Simulation summary

r²SCAN shifted to the HSE06 gap predicts that NaSCN (Pnma) has a n$_a$(589 nm) of 1.80, a refractive index along the b axis at 589 nm of 1.56 and a refractive index n in the crystallographic c direction at λ = 589 nm of 2.04.